Computed values

At the r²SCAN+rVV10 level, a loss peak (mostly the O-H stretch of OH bonded to Zr; the lower in wavenumber of 2 such) in the infrared difference spectrum (after less before, reacting groups only, field normal to the surface, 20 cm-1 line width) of the step Zr-O-H* + Hf(NMe2)4 → Zr-O-Hf(NMe2)3* + HNMe2 (earlier: ZrCl4 binds at O-H and loses Cl as HCl, then H2O replaces the grafted group's Cl with OH, releasing HCl (three times)) on alpha-cristobalite SiO$_2$ (101) surface carrying 4.9 × 10¹⁴ single silanols/cm² (cell area 1.6 nm²) (remark: such values missed their lab check in r2SCAN+rVV10; the product may have lower forms) shows a harmonic frequency ω of 3801 cm⁻¹. At the r²SCAN+rVV10 level, the band of the Sn-B stretch of BH2 bonded to Si and Sn (one mode per cell) at the reacting site after the step BH3(g) → BH2* + H* (at the two atoms of one dimer (bare Si and bare Sn)) on clean Si(001)-2×1 (2.4 nm² cell) (remark: the product may have lower forms) shows a harmonic frequency ω of 454 cm⁻¹. According to HSE06 at r²SCAN's lattice, interstitial H next to interstitial H in CaF2 [Fm-3m] (charge 0, D3d symmetry, local vibrational mode: the highest of 3, mainly a stretch of H-H) has a harmonic frequency ω of 4578 cm⁻¹. At the rev-vdW-DF2 level, the band of the twist of NH2 bonded to Hf and Si (mixed with the wag of NH2 bonded to Hf and Si; one mode per cell) at the reacting site after the step N-H* + HfI4 → N-HfI3* + HI on β-Si$_3$N$_4$(0001) with NH$_2$ and NH coverages of 6.0 and 6.0 nm⁻² (cell area 1.5 nm²) (remark: such values missed their lab check in r2SCAN+rVV10; the product may have lower forms) shows a harmonic frequency ω of 950 cm⁻¹. At the r²SCAN+rVV10 level, a gain peak (mostly the O-H stretch of OH bonded to two Zr) in the infrared difference spectrum (after less before, reacting groups only, field normal to the surface, 20 cm-1 line width) of the step O-H* + HfCl4 → O-HfCl3* + HCl on hydroxylated m-ZrO$_2$($\bar{1}$11) surface at a bridging OH coverage of 4.5 nm⁻² (cell area 1.3 nm²) (remark: such values missed their lab check in r2SCAN+rVV10; the product may have lower forms) shows a harmonic frequency ω of 3711 cm⁻¹. According to r²SCAN+rVV10, the band of the antisymmetric deformation of CH3 bonded to three Ru (2 modes per cell) at the reacting site after the step AlMe2(OiPr) → AlMe(OiPr)* + Me* on pristine Ru(0001) slab (cell area 1.0 nm²) (remark: such values missed their lab check in r2SCAN+rVV10; the product may have lower forms) has an intensity-weighted band center in the harmonic approximation of 1310 cm⁻¹ and a harmonic frequency with H replaced by D of 952 cm⁻¹. At the r2SCAN level, a native oxygen interstitial neighboring a silicon substitutional on indium (O$_\text{i}$–Si$_\text{In}$) in bixbyite indium oxide (charge +1, C1 symmetry, local vibrational mode: the 2nd highest of 5 found about its light atoms, mainly a stretch of O-Si) (remark: its lab check passed, but had no case like this) shows a harmonic frequency ω of 790 cm⁻¹, a harmonic vibrational frequency with silicon-30 substituted for the defect's silicon-28 atom of 784 cm⁻¹ and a harmonic frequency ω with an O atom 1.70 Å away from the defect's Si labeled as ¹⁸O instead of ¹⁶O of 762 cm⁻¹. According to PBEsol at r²SCAN's lattice, a native nitrogen interstitial neighboring a scandium substitutional on gallium (N$_\text{i}$–Sc$_\text{Ga}$) in α-gallium nitride (charge -1, C1 symmetry, local vibrational mode: the 3rd highest of 5) (remark: the structure may be metastable in r2SCAN; may lie within the host's longitudinal optical band) has a harmonic frequency ω of 749 cm⁻¹. At the PBEsol level, the band of the antisymmetric Hf-O stretch of O bonded to four Hf (mixed with the Hf-O stretch of OH bonded to two Hf; one mode per cell) at the reacting site after the step O-HfCl3* + H2O → O-HfCl2(OH)* + HCl (earlier: HfCl4 binds at O-H and loses Cl as HCl) on HfO$_2$($\bar{1}$11) (monoclinic, hydroxylated, terminal OH 2.3/nm², bridging OH 2.3/nm²) (cell area 1.3 nm²) (remark: such values missed their lab check in r2SCAN+rVV10; the product may have lower forms; less sure, as it couples to atoms that were held) shows a harmonic frequency ω of 505 cm⁻¹. At the PBEsol at r²SCAN's lattice level, Al on Y's site next to a vacancy of O in cubic Y2O3 [Ia-3] (charge -2, C1 symmetry, local vibrational mode: the highest of 2, mainly a stretch of O-Al) (remark: its lab check passed, but had no case like this; may lie within the host's longitudinal optical band) shows a harmonic frequency ω of 618 cm⁻¹. At the HSE06 at r²SCAN's lattice level, O on N's site next to S on N's site in wurtzite AlN [P63mc] (charge 0, C1 symmetry, local vibrational mode: the only one, in a phonon gap) (remark: its lab check passed, but had no case like this) shows a harmonic frequency ω of 604 cm⁻¹. According to PBEsol, the band of the rock of CH3 bonded to N (mixed with the antisymmetric N-C stretch of CH3 bonded to N; the 4th highest in wavenumber of 4 such; one mode per cell) at the reacting site before the step NMe2* → MeN=CH2* + H* (earlier: NMe2 is adsorbed alone) on pristine Mo(110) slab (cell area 1.1 nm²) (remark: such values missed their lab check in r2SCAN+rVV10) has a harmonic frequency ω of 992 cm⁻¹. According to r²SCAN+rVV10, the band of the Cu-O stretch of O bonded to Cu and Mo (one mode per cell) at the reacting site after the step MoO2Cl2 → MoO2Cl* + Cl* on pristine Cu(100) slab (cell area 1.0 nm²) (remark: such values missed their lab check in r2SCAN+rVV10; the product may have lower forms) has a harmonic frequency ω of 324 cm⁻¹. At the HSE06 at r²SCAN's lattice level, a lithium interstitial defect neighboring a nitrogen substitutional on oxygen (Li$_\text{i}$–N$_\text{O}$) in zincite (zinc oxide) (charge 0, Cs symmetry, local vibrational mode: the 2nd highest of 6) (remark: its lab check passed, but had no case like this) shows a harmonic frequency ω of 640 cm⁻¹. According to PBEsol, the band of the Si-O stretch of OH bonded to Si (mixed with the bend of OH bonded to Si; motion of the slab's own bonds; 2 modes per cell) at the reacting site after the step O-H* + SiMe3(NMe2) → O-SiMe3* + HNMe2 on Si0.5Ge0.5(100), with OH on each dimer's Si and H on its Ge, on alternate sides of the row (1.2 nm² cell) (remark: one random arrangement of the alloy; the product may have lower forms) has an intensity-weighted band center in the harmonic approximation of 789 cm⁻¹. At the r2SCAN level, Ga on Ge's site next to interstitial Li in diamond-cubic Ge [Fd-3m] (at the measured lattice, charge 0, C3v symmetry, local vibrational mode: the 2nd highest of 2, 2-fold degenerate) shows a harmonic frequency ω of 367 cm⁻¹, a vibrational wavenumber in the harmonic approximation using a cell with 64 sites and a single k point of 370 cm⁻¹ and an ω$_{harm}$ (⁶Li substituted for ⁷Li at the defect Li) of 391 cm⁻¹. At the rev-vdW-DF2 level, the band of the bend of OH bonded to Hf and La (mixed with the bend of OH bonded to three La; one mode per cell) at the reacting site after the step O-HfCl3* + H2O → O-HfCl2(OH)* + HCl (earlier: HfCl4 binds at O-H and loses Cl as HCl) on hydroxylated hexagonal La2O3(0001), with 10.0 OH per nm² (1.2 nm² cell) (remark: such values missed their lab check in r2SCAN+rVV10; one of several forms of this termination; the product may have lower forms; less sure, as it couples to atoms that were held) shows a harmonic frequency ω of 626 cm⁻¹. At the r2SCAN level, a silicon substitutional on aluminum neighboring a nitrogen substitutional on oxygen (Si$_\text{Al}$–N$_\text{O}$) in θ-alumina [C2/m] (charge 0, at a 4-fold site of O, Cs symmetry, local vibrational mode: the only one, shared by the defect's N and Si) (remark: its lab check passed, but had no case like this) shows a harmonic frequency ω of 1030 cm⁻¹, a harmonic vibrational frequency with silicon-30 substituted for the defect's silicon-28 atom of 1022 cm⁻¹ and a harmonic wavenumber after ¹⁴N → ¹⁵N isotopic substitution at the defect N atom of 1009 cm⁻¹. At the r2SCAN level, a phosphorus substitutional on silicon neighboring a boron substitutional on silicon (P$_\text{Si}$–B$_\text{Si}$) in zircon-type hafnium silicate (charge 0, Cs symmetry, local vibrational mode: the 6th highest of 6, mostly of atoms other than the defect's P and B, in a phonon gap) (remark: its lab check passed, but had no case like this) shows a harmonic frequency ω of 747 cm⁻¹. At the r²SCAN+rVV10 level, a gain peak (mostly the symmetric C-H stretch of CH3 bonded to N) in the infrared difference spectrum (after less before, reacting groups only, field normal to the surface, 20 cm-1 line width) of the step Si-H* + Hf(NMe2)4 → Si-Hf(NMe2)3* + HNMe2 on (0001) face of 4H-SiC with each surface silicon capped by a single hydrogen atom (cell area 1.0 nm²) (remark: the product may have lower forms) shows a harmonic frequency ω of 2946 cm⁻¹. At the r2SCAN level, a lithium interstitial defect neighboring a silicon substitutional on arsenic (Li$_\text{i}$–Si$_\text{As}$) in zinc-blende gallium arsenide [F$\bar{4}$3m] (charge 0, C3v symmetry, local vibrational mode: the 2nd highest of 4, shared by the defect's Si and Li, 2-fold degenerate) shows a harmonic frequency ω of 379 cm⁻¹, a vibrational wavenumber in the harmonic approximation using a cell with 64 sites and a single k point of 382 cm⁻¹, an ω$_{harm}$ (⁶Li substituted for ⁷Li at the defect Li) of 403 cm⁻¹ and a harmonic vibrational frequency with silicon-30 substituted for the defect's silicon-28 atom of 377 cm⁻¹. At the r²SCAN+rVV10 level, the band of the Ga-O stretch of OH bonded to Ga (one mode per cell) at the reacting site before the step O-SiH2(NEt2)* + H2O → O-SiH2(OH)* + HNEt2 (earlier: SiH2(NEt2)2 binds at O-H and loses NEt2 as HNEt2) on amorphous InGaZnO4 with 6.9 OH per nm² (1.2 nm² cell) (remark: such values missed their lab check in r2SCAN+rVV10; one small patch, and a learned potential made the glass) shows a harmonic frequency ω of 619 cm⁻¹.